formula & symmetry & theory & formation energy [eV/atom] \\
\hline
AuPt3Sn4Y2 & P-4m2 & r2SCAN & -0.76 \\